Relaxed structures from a DFT study of H2O2 adsorbed on bare Pt(111)

They can include metastable forms and reference structures, such as a clean host or a free molecule. Learned potentials proposed many of the starting structures, and made any amorphous part.

A slab (H2O2Pt64), relaxed in r2SCAN+rVV10 with the first 32 atoms held:
68
Lattice="11.1024 0 0 -5.5512 9.615 0 0 0 24" pbc="T T F"
Pt 0 1.603 5
Pt 2.776 1.603 5
Pt 5.551 1.603 5
Pt 8.327 1.603 5
Pt -1.388 4.006 5
Pt 1.388 4.006 5
Pt 4.163 4.006 5
Pt 6.939 4.006 5
Pt -2.776 6.41 5
Pt 0 6.41 5
Pt 2.776 6.41 5
Pt 5.551 6.41 5
Pt -4.163 8.814 5
Pt -1.388 8.814 5
Pt 1.388 8.814 5
Pt 4.163 8.814 5
Pt 1.388 0.801 7.266
Pt 4.163 0.801 7.266
Pt 6.939 0.801 7.266
Pt 9.715 0.801 7.266
Pt 0 3.205 7.266
Pt 2.776 3.205 7.266
Pt 5.551 3.205 7.266
Pt 8.327 3.205 7.266
Pt -1.388 5.609 7.266
Pt 1.388 5.609 7.266
Pt 4.163 5.609 7.266
Pt 6.939 5.609 7.266
Pt -2.776 8.012 7.266
Pt 0 8.012 7.266
Pt 2.776 8.012 7.266
Pt 5.551 8.012 7.266
Pt 1.387 2.395 9.503
Pt 4.164 2.395 9.508
Pt 6.941 2.396 9.508
Pt 9.717 2.396 9.504
Pt 0.001 4.811 9.527
Pt 2.778 4.801 9.51
Pt 5.552 4.802 9.508
Pt 8.326 4.8 9.511
Pt -1.384 7.202 9.523
Pt 1.382 7.203 9.526
Pt 4.164 7.207 9.505
Pt 6.939 7.207 9.504
Pt -2.776 9.606 9.503
Pt 0.002 9.609 9.511
Pt 2.779 9.606 9.504
Pt 5.552 9.607 9.51
Pt 0.002 1.582 11.79
Pt 2.778 1.584 11.79
Pt 5.554 1.588 11.793
Pt 8.328 1.584 11.791
Pt -1.399 3.969 11.787
Pt 1.403 3.968 11.784
Pt 4.171 3.987 11.791
Pt 6.937 3.987 11.792
Pt -2.793 6.393 11.79
Pt 0.001 6.377 11.823
Pt 2.798 6.391 11.787
Pt 5.554 6.395 11.791
Pt -4.163 8.798 11.791
Pt -1.393 8.815 11.787
Pt 1.397 8.816 11.796
Pt 4.165 8.799 11.792
H 1.272 7.776 13.977
O -0.086 6.446 14.101
H -0.895 6.967 14.252
O 0.925 7.266 14.747

A slab (H2O2Pt64), relaxed in r2SCAN+rVV10 with the first 32 atoms held:
68
Lattice="11.1024 0 0 -5.5512 9.615 0 0 0 24" pbc="T T F"
Pt 0 1.603 5
Pt 2.776 1.603 5
Pt 5.551 1.603 5
Pt 8.327 1.603 5
Pt -1.388 4.006 5
Pt 1.388 4.006 5
Pt 4.163 4.006 5
Pt 6.939 4.006 5
Pt -2.776 6.41 5
Pt 0 6.41 5
Pt 2.776 6.41 5
Pt 5.551 6.41 5
Pt -4.163 8.814 5
Pt -1.388 8.814 5
Pt 1.388 8.814 5
Pt 4.163 8.814 5
Pt 1.388 0.801 7.266
Pt 4.163 0.801 7.266
Pt 6.939 0.801 7.266
Pt 9.715 0.801 7.266
Pt 0 3.205 7.266
Pt 2.776 3.205 7.266
Pt 5.551 3.205 7.266
Pt 8.327 3.205 7.266
Pt -1.388 5.609 7.266
Pt 1.388 5.609 7.266
Pt 4.163 5.609 7.266
Pt 6.939 5.609 7.266
Pt -2.776 8.012 7.266
Pt 0 8.012 7.266
Pt 2.776 8.012 7.266
Pt 5.551 8.012 7.266
Pt 1.388 2.396 9.508
Pt 4.165 2.396 9.509
Pt 6.941 2.396 9.504
Pt 9.714 2.395 9.503
Pt -2.775 4.811 9.527
Pt 0.002 4.801 9.51
Pt 2.776 4.802 9.508
Pt 5.55 4.8 9.511
Pt -1.394 7.203 9.526
Pt 1.389 7.207 9.505
Pt 4.164 7.207 9.505
Pt 6.943 7.202 9.523
Pt -2.774 9.609 9.511
Pt 0.004 9.606 9.504
Pt 2.776 9.607 9.51
Pt 5.55 9.606 9.503
Pt 0.003 1.584 11.79
Pt 2.778 1.588 11.793
Pt 5.553 1.584 11.792
Pt 8.329 1.582 11.791
Pt -1.372 3.968 11.784
Pt 1.395 3.988 11.791
Pt 4.161 3.987 11.792
Pt 6.928 3.969 11.787
Pt -2.773 6.376 11.823
Pt 0.022 6.391 11.787
Pt 2.779 6.395 11.791
Pt 5.534 6.393 11.79
Pt -4.168 8.815 11.786
Pt -1.378 8.816 11.795
Pt 1.39 8.8 11.792
Pt 4.164 8.798 11.791
H -1.508 7.78 13.98
O -2.86 6.443 14.1
H -3.673 6.958 14.251
O -1.855 7.268 14.748

A slab (H2O2Pt64), relaxed in r2SCAN+rVV10 with the first 32 atoms held:
68
Lattice="11.1024 0 0 -5.5512 9.615 0 0 0 24" pbc="T T F"
Pt 0 1.603 5
Pt 2.776 1.603 5
Pt 5.551 1.603 5
Pt 8.327 1.603 5
Pt -1.388 4.006 5
Pt 1.388 4.006 5
Pt 4.163 4.006 5
Pt 6.939 4.006 5
Pt -2.776 6.41 5
Pt 0 6.41 5
Pt 2.776 6.41 5
Pt 5.551 6.41 5
Pt -4.163 8.814 5
Pt -1.388 8.814 5
Pt 1.388 8.814 5
Pt 4.163 8.814 5
Pt 1.388 0.801 7.266
Pt 4.163 0.801 7.266
Pt 6.939 0.801 7.266
Pt 9.715 0.801 7.266
Pt 0 3.205 7.266
Pt 2.776 3.205 7.266
Pt 5.551 3.205 7.266
Pt 8.327 3.205 7.266
Pt -1.388 5.609 7.266
Pt 1.388 5.609 7.266
Pt 4.163 5.609 7.266
Pt 6.939 5.609 7.266
Pt -2.776 8.012 7.266
Pt 0 8.012 7.266
Pt 2.776 8.012 7.266
Pt 5.551 8.012 7.266
Pt 0.004 0.004 9.51
Pt 2.777 0.003 9.505
Pt 5.554 0.005 9.51
Pt 8.332 0.002 9.503
Pt -1.382 2.406 9.504
Pt 1.389 2.405 9.503
Pt 4.165 2.407 9.508
Pt 6.944 2.407 9.508
Pt -2.773 4.811 9.511
Pt 0.005 4.816 9.524
Pt 2.78 4.809 9.511
Pt 5.554 4.812 9.509
Pt -4.16 7.217 9.504
Pt -1.38 7.211 9.523
Pt 1.382 7.21 9.527
Pt 4.166 7.216 9.505
Pt 0.009 1.61 11.792
Pt 2.781 1.611 11.792
Pt 5.558 1.616 11.791
Pt 8.336 1.611 11.791
Pt -1.392 3.999 11.787
Pt 1.407 3.998 11.794
Pt 4.174 4.012 11.793
Pt 6.944 4.012 11.793
Pt -2.787 6.415 11.79
Pt 0.016 6.429 11.823
Pt 2.806 6.415 11.787
Pt 5.561 6.418 11.791
Pt -4.157 8.821 11.791
Pt -1.388 8.839 11.787
Pt 1.408 8.844 11.784
Pt 4.175 8.823 11.791
H 0.633 4.678 13.993
O -0.11 6.427 14.107
H -1.071 6.315 14.226
O 0.406 5.24 14.771

A slab (H2O2Pt64), relaxed in r2SCAN+rVV10 with the first 32 atoms held:
68
Lattice="11.1024 0 0 -5.5512 9.615 0 0 0 24" pbc="T T F"
Pt 0 1.603 5
Pt 2.776 1.603 5
Pt 5.551 1.603 5
Pt 8.327 1.603 5
Pt -1.388 4.006 5
Pt 1.388 4.006 5
Pt 4.163 4.006 5
Pt 6.939 4.006 5
Pt -2.776 6.41 5
Pt 0 6.41 5
Pt 2.776 6.41 5
Pt 5.551 6.41 5
Pt -4.163 8.814 5
Pt -1.388 8.814 5
Pt 1.388 8.814 5
Pt 4.163 8.814 5
Pt 1.388 0.801 7.266
Pt 4.163 0.801 7.266
Pt 6.939 0.801 7.266
Pt 9.715 0.801 7.266
Pt 0 3.205 7.266
Pt 2.776 3.205 7.266
Pt 5.551 3.205 7.266
Pt 8.327 3.205 7.266
Pt -1.388 5.609 7.266
Pt 1.388 5.609 7.266
Pt 4.163 5.609 7.266
Pt 6.939 5.609 7.266
Pt -2.776 8.012 7.266
Pt 0 8.012 7.266
Pt 2.776 8.012 7.266
Pt 5.551 8.012 7.266
Pt 1.38 2.391 9.499
Pt 4.159 2.396 9.505
Pt 6.939 2.394 9.5
Pt 9.711 2.393 9.494
Pt -0.003 4.812 9.545
Pt 2.771 4.8 9.503
Pt 5.547 4.8 9.505
Pt 8.323 4.811 9.538
Pt -4.152 7.197 9.54
Pt 1.368 7.2 9.532
Pt 4.16 7.208 9.494
Pt -2.783 9.607 9.499
Pt -0.003 9.607 9.497
Pt 2.774 9.605 9.5
Pt 5.544 9.604 9.501
Pt -1.395 7.194 9.557
Pt -0.012 1.576 11.793
Pt 2.767 1.585 11.791
Pt 5.54 1.587 11.788
Pt 8.313 1.578 11.794
Pt -1.403 3.937 11.769
Pt 1.395 3.955 11.777
Pt 4.153 3.982 11.792
Pt 6.91 3.96 11.783
Pt 2.792 6.391 11.775
Pt 5.51 6.39 11.784
Pt -4.193 8.819 11.779
Pt -1.399 8.829 11.76
Pt 1.392 8.815 11.773
Pt 4.15 8.797 11.793
Pt -2.838 6.389 11.872
Pt 0.017 6.372 11.861
O 0.001 6.404 13.803
O -2.728 6.45 13.855
H -0.952 6.383 14.047
H 7.751 5.798 14.202

A slab (H2O2Pt64), relaxed in rev-vdW-DF2 with the first 32 atoms held:
68
Lattice="11.1835 0 0 -5.5917 9.6852 0 0 0 24.1752" pbc="T T F"
Pt 0 1.615 5.037
Pt 2.796 1.615 5.037
Pt 5.591 1.615 5.037
Pt 8.388 1.615 5.037
Pt -1.398 4.035 5.037
Pt 1.398 4.035 5.037
Pt 4.193 4.035 5.037
Pt 6.99 4.035 5.037
Pt -2.796 6.457 5.037
Pt 0 6.457 5.037
Pt 2.796 6.457 5.037
Pt 5.592 6.457 5.037
Pt -4.193 8.878 5.037
Pt -1.398 8.878 5.037
Pt 1.398 8.878 5.037
Pt 4.193 8.878 5.037
Pt 1.398 0.807 7.319
Pt 4.193 0.807 7.319
Pt 6.99 0.807 7.319
Pt 9.786 0.807 7.319
Pt 0 3.228 7.319
Pt 2.796 3.228 7.319
Pt 5.592 3.228 7.319
Pt 8.388 3.228 7.319
Pt -1.398 5.65 7.319
Pt 1.398 5.65 7.319
Pt 4.193 5.65 7.319
Pt 6.99 5.65 7.319
Pt -2.796 8.07 7.319
Pt 0 8.07 7.319
Pt 2.796 8.07 7.319
Pt 5.592 8.07 7.319
Pt 1.398 2.415 9.578
Pt 4.195 2.416 9.578
Pt 6.991 2.416 9.574
Pt 9.784 2.415 9.573
Pt -2.796 4.847 9.594
Pt 0.002 4.838 9.579
Pt 2.796 4.839 9.578
Pt 5.59 4.837 9.58
Pt -1.405 7.258 9.594
Pt 1.398 7.261 9.574
Pt 4.194 7.261 9.574
Pt 6.993 7.256 9.59
Pt -2.795 9.681 9.58
Pt 0.002 9.679 9.573
Pt 2.796 9.68 9.579
Pt 5.59 9.679 9.573
Pt 0.001 1.601 11.873
Pt 2.797 1.605 11.876
Pt 5.592 1.6 11.874
Pt 8.388 1.6 11.873
Pt -1.385 4.005 11.867
Pt 1.403 4.022 11.874
Pt 4.191 4.022 11.875
Pt 6.978 4.006 11.87
Pt -2.794 6.43 11.905
Pt 0.019 6.443 11.868
Pt 2.797 6.447 11.874
Pt 5.574 6.444 11.873
Pt -4.2 8.883 11.867
Pt -1.391 8.882 11.88
Pt 1.398 8.868 11.874
Pt 4.193 8.867 11.874
H -1.684 7.973 14.104
O -2.889 6.478 14.231
H -3.775 6.887 14.37
O -2.008 7.451 14.892

A slab (H2O2Pt64), relaxed in vdW-DF2 with the first 32 atoms held:
68
Lattice="11.6431 0 0 -5.8215 10.0832 0 0 0 25.1688" pbc="T T F"
Pt 0 1.681 5.244
Pt 2.911 1.681 5.244
Pt 5.821 1.681 5.244
Pt 8.732 1.681 5.244
Pt -1.456 4.201 5.244
Pt 1.456 4.201 5.244
Pt 4.366 4.201 5.244
Pt 7.277 4.201 5.244
Pt -2.911 6.722 5.244
Pt 0 6.722 5.244
Pt 2.911 6.722 5.244
Pt 5.821 6.722 5.244
Pt -4.366 9.243 5.244
Pt -1.456 9.243 5.244
Pt 1.456 9.243 5.244
Pt 4.366 9.243 5.244
Pt 1.456 0.84 7.62
Pt 4.366 0.84 7.62
Pt 7.277 0.84 7.62
Pt 10.188 0.84 7.62
Pt 0 3.361 7.62
Pt 2.911 3.361 7.62
Pt 5.821 3.361 7.62
Pt 8.732 3.361 7.62
Pt -1.456 5.882 7.62
Pt 1.456 5.882 7.62
Pt 4.366 5.882 7.62
Pt 7.277 5.882 7.62
Pt -2.911 8.402 7.62
Pt 0 8.402 7.62
Pt 2.911 8.402 7.62
Pt 5.821 8.402 7.62
Pt 1.453 2.508 9.97
Pt 4.364 2.509 9.971
Pt 7.275 2.509 9.967
Pt 10.182 2.508 9.965
Pt -0.002 5.031 9.97
Pt 2.908 5.032 9.97
Pt 5.817 5.03 9.972
Pt 8.729 5.041 9.986
Pt 7.277 7.548 9.983
Pt -1.465 7.552 9.986
Pt 1.453 7.554 9.966
Pt 4.364 7.554 9.966
Pt -2.912 10.073 9.972
Pt 0 10.071 9.965
Pt 2.907 10.072 9.973
Pt 5.816 10.071 9.965
Pt 5.814 1.649 12.374
Pt 8.724 1.649 12.372
Pt -0.008 1.652 12.37
Pt 2.905 1.656 12.375
Pt -1.448 4.152 12.362
Pt 1.455 4.172 12.371
Pt 4.354 4.171 12.374
Pt 7.254 4.152 12.368
Pt -2.92 6.678 12.388
Pt 0.014 6.694 12.361
Pt 2.905 6.698 12.372
Pt 5.792 6.693 12.37
Pt -4.381 9.236 12.36
Pt -1.457 9.233 12.38
Pt 1.446 9.218 12.373
Pt 4.357 9.216 12.372
H -1.921 8.348 14.838
O -2.951 6.697 14.923
H -3.881 6.93 15.123
O -2.24 7.843 15.624

A slab (H2O2Pt64), relaxed in RPBE with the first 32 atoms held:
68
Lattice="11.2922 0 0 -5.6461 9.7794 0 0 0 24.4104" pbc="T T F"
Pt 0 1.63 5.085
Pt 2.824 1.63 5.085
Pt 5.646 1.63 5.085
Pt 8.469 1.63 5.085
Pt -1.412 4.074 5.085
Pt 1.412 4.074 5.085
Pt 4.234 4.074 5.085
Pt 7.058 4.074 5.085
Pt -2.824 6.52 5.085
Pt 0 6.52 5.085
Pt 2.823 6.52 5.085
Pt 5.646 6.52 5.085
Pt -4.234 8.965 5.085
Pt -1.412 8.965 5.085
Pt 1.412 8.965 5.085
Pt 4.234 8.965 5.085
Pt 1.412 0.815 7.39
Pt 4.234 0.815 7.39
Pt 7.058 0.815 7.39
Pt 9.881 0.815 7.39
Pt 0 3.26 7.39
Pt 2.823 3.26 7.39
Pt 5.646 3.26 7.39
Pt 8.469 3.26 7.39
Pt -1.412 5.705 7.39
Pt 1.412 5.705 7.39
Pt 4.234 5.705 7.39
Pt 7.058 5.705 7.39
Pt -2.824 8.149 7.39
Pt 0 8.149 7.39
Pt 2.823 8.149 7.39
Pt 5.646 8.149 7.39
Pt 2.824 -0.001 9.669
Pt 1.411 2.443 9.668
Pt 4.235 2.443 9.668
Pt 7.058 2.444 9.667
Pt 9.88 2.443 9.666
Pt -2.823 4.894 9.674
Pt 0.001 4.889 9.668
Pt 2.823 4.89 9.668
Pt 5.645 4.889 9.669
Pt -4.231 7.331 9.676
Pt -1.415 7.332 9.677
Pt 1.411 7.335 9.667
Pt 4.235 7.335 9.667
Pt 0.001 9.777 9.667
Pt 2.823 9.778 9.669
Pt 5.646 9.777 9.667
Pt 0 1.627 11.986
Pt 2.823 1.629 11.987
Pt 5.646 1.627 11.986
Pt 8.469 1.627 11.986
Pt -1.407 4.066 11.98
Pt 1.413 4.072 11.986
Pt 4.232 4.072 11.986
Pt 7.052 4.066 11.982
Pt -2.825 6.515 12.011
Pt 0.007 6.517 11.986
Pt 2.823 6.519 11.987
Pt 5.638 6.517 11.985
Pt -4.238 8.97 11.984
Pt -1.409 8.97 11.988
Pt 1.412 8.963 11.988
Pt 4.234 8.963 11.987
H -1.231 7.522 14.661
O -2.839 6.515 14.867
H -3.574 7.148 14.988
O -1.731 7.275 15.469

A slab (H2O2Pt64), relaxed in rev-vdW-DF2 with the first 32 atoms held:
68
Lattice="11.1835 0 0 -5.5917 9.6852 0 0 0 24.1752" pbc="T T F"
Pt 0 1.615 5.037
Pt 2.796 1.615 5.037
Pt 5.591 1.615 5.037
Pt 8.388 1.615 5.037
Pt -1.398 4.035 5.037
Pt 1.398 4.035 5.037
Pt 4.193 4.035 5.037
Pt 6.99 4.035 5.037
Pt -2.796 6.457 5.037
Pt 0 6.457 5.037
Pt 2.796 6.457 5.037
Pt 5.592 6.457 5.037
Pt -4.193 8.878 5.037
Pt -1.398 8.878 5.037
Pt 1.398 8.878 5.037
Pt 4.193 8.878 5.037
Pt 1.398 0.807 7.319
Pt 4.193 0.807 7.319
Pt 6.99 0.807 7.319
Pt 9.786 0.807 7.319
Pt 0 3.228 7.319
Pt 2.796 3.228 7.319
Pt 5.592 3.228 7.319
Pt 8.388 3.228 7.319
Pt -1.398 5.65 7.319
Pt 1.398 5.65 7.319
Pt 4.193 5.65 7.319
Pt 6.99 5.65 7.319
Pt -2.796 8.07 7.319
Pt 0 8.07 7.319
Pt 2.796 8.07 7.319
Pt 5.592 8.07 7.319
Pt -0.011 0.025 9.562
Pt 2.811 0.024 9.562
Pt -1.402 2.437 9.572
Pt 1.399 2.443 9.574
Pt 4.202 2.437 9.57
Pt 6.991 2.448 9.584
Pt -2.806 4.858 9.621
Pt 0.002 4.862 9.57
Pt 2.796 4.861 9.57
Pt 5.606 4.859 9.616
Pt -4.191 7.284 9.576
Pt -1.435 7.252 9.639
Pt 1.4 7.271 9.575
Pt 4.236 7.251 9.638
Pt 0.007 9.681 9.559
Pt 2.793 9.681 9.559
Pt 4.177 4.075 11.847
Pt -4.189 9.023 11.816
Pt 5.578 1.599 11.858
Pt 8.417 1.595 11.864
Pt 0.007 1.68 11.88
Pt 2.8 1.682 11.877
Pt 7.007 3.911 11.897
Pt -1.366 4.073 11.856
Pt 1.401 4.083 11.882
Pt 0.02 6.496 11.886
Pt 2.785 6.495 11.885
Pt -2.758 6.593 11.94
Pt 5.564 6.588 11.937
Pt 1.404 8.899 11.886
Pt -1.37 8.957 11.879
Pt 4.177 8.954 11.878
O 6.992 6.531 13.461
H 6.995 5.558 13.834
O 6.935 4.064 13.93
H 7.748 3.654 14.282

A slab (H2O2Pt64), relaxed in vdW-DF2 with the first 32 atoms held:
68
Lattice="11.6431 0 0 -5.8215 10.0832 0 0 0 25.1688" pbc="T T F"
Pt 0 1.681 5.244
Pt 2.911 1.681 5.244
Pt 5.821 1.681 5.244
Pt 8.732 1.681 5.244
Pt -1.456 4.201 5.244
Pt 1.456 4.201 5.244
Pt 4.366 4.201 5.244
Pt 7.277 4.201 5.244
Pt -2.911 6.722 5.244
Pt 0 6.722 5.244
Pt 2.911 6.722 5.244
Pt 5.821 6.722 5.244
Pt -4.366 9.243 5.244
Pt -1.456 9.243 5.244
Pt 1.456 9.243 5.244
Pt 4.366 9.243 5.244
Pt 1.456 0.84 7.62
Pt 4.366 0.84 7.62
Pt 7.277 0.84 7.62
Pt 10.188 0.84 7.62
Pt 0 3.361 7.62
Pt 2.911 3.361 7.62
Pt 5.821 3.361 7.62
Pt 8.732 3.361 7.62
Pt -1.456 5.882 7.62
Pt 1.456 5.882 7.62
Pt 4.366 5.882 7.62
Pt 7.277 5.882 7.62
Pt -2.911 8.402 7.62
Pt 0 8.402 7.62
Pt 2.911 8.402 7.62
Pt 5.821 8.402 7.62
Pt -0.013 0.045 9.948
Pt 2.936 0.045 9.948
Pt 5.837 0.008 9.941
Pt 8.729 0.008 9.941
Pt -1.462 2.56 9.961
Pt 1.46 2.568 9.962
Pt 4.385 2.561 9.958
Pt 7.284 2.591 9.993
Pt -2.929 5.081 10.042
Pt 0.001 5.084 9.957
Pt 2.919 5.083 9.957
Pt 5.851 5.083 10.028
Pt -4.359 7.601 9.973
Pt 1.461 7.586 9.964
Pt -1.506 7.558 10.059
Pt 4.43 7.556 10.057
Pt 5.803 1.677 12.347
Pt -1.405 4.3 12.343
Pt 4.355 4.303 12.332
Pt -4.35 9.492 12.294
Pt 8.794 1.662 12.363
Pt 0.021 1.82 12.378
Pt 2.924 1.825 12.374
Pt 7.319 4.005 12.428
Pt 1.467 4.31 12.384
Pt 0.041 6.812 12.394
Pt 2.896 6.808 12.393
Pt 5.765 6.966 12.447
Pt 1.472 9.297 12.393
Pt -1.403 9.396 12.384
Pt 4.349 9.386 12.381
Pt -2.827 6.979 12.453
O 7.285 6.858 13.963
H 7.286 5.926 14.344
O 7.216 4.269 14.478
H 7.986 3.835 14.885

A slab (H2O2Pt64), relaxed in RPBE with the first 32 atoms held:
68
Lattice="11.2922 0 0 -5.6461 9.7794 0 0 0 24.4104" pbc="T T F"
Pt 0 1.63 5.085
Pt 2.824 1.63 5.085
Pt 5.646 1.63 5.085
Pt 8.469 1.63 5.085
Pt -1.412 4.074 5.085
Pt 1.412 4.074 5.085
Pt 4.234 4.074 5.085
Pt 7.058 4.074 5.085
Pt -2.824 6.52 5.085
Pt 0 6.52 5.085
Pt 2.823 6.52 5.085
Pt 5.646 6.52 5.085
Pt -4.234 8.965 5.085
Pt -1.412 8.965 5.085
Pt 1.412 8.965 5.085
Pt 4.234 8.965 5.085
Pt 1.412 0.815 7.39
Pt 4.234 0.815 7.39
Pt 7.058 0.815 7.39
Pt 9.881 0.815 7.39
Pt 0 3.26 7.39
Pt 2.823 3.26 7.39
Pt 5.646 3.26 7.39
Pt 8.469 3.26 7.39
Pt -1.412 5.705 7.39
Pt 1.412 5.705 7.39
Pt 4.234 5.705 7.39
Pt 7.058 5.705 7.39
Pt -2.824 8.149 7.39
Pt 0 8.149 7.39
Pt 2.823 8.149 7.39
Pt 5.646 8.149 7.39
Pt 0.008 9.776 9.647
Pt 2.819 9.777 9.647
Pt -0.012 0.028 9.651
Pt 2.839 0.027 9.651
Pt -1.417 2.464 9.661
Pt 1.413 2.471 9.663
Pt 4.244 2.463 9.659
Pt 7.06 2.482 9.682
Pt 0.001 4.912 9.659
Pt 2.825 4.911 9.659
Pt 5.665 4.907 9.716
Pt 8.455 4.907 9.722
Pt -1.455 7.321 9.736
Pt 1.413 7.343 9.665
Pt 4.282 7.32 9.735
Pt -4.232 7.357 9.667
Pt -4.229 9.127 11.924
Pt 5.629 1.61 11.968
Pt 8.503 1.605 11.974
Pt 0.008 1.705 11.993
Pt 2.827 1.707 11.99
Pt 7.076 3.927 12.04
Pt -1.375 4.118 11.966
Pt 1.414 4.13 11.997
Pt 4.213 4.12 11.957
Pt 0.02 6.564 12
Pt 2.812 6.563 11.999
Pt 1.417 8.986 12
Pt 4.215 9.049 11.99
Pt -1.381 9.051 11.992
Pt -2.786 6.674 12.061
Pt 5.618 6.67 12.057
O 7.058 6.603 13.603
H 7.06 5.636 13.954
O 7.004 4.093 14.087
H 7.834 3.715 14.426
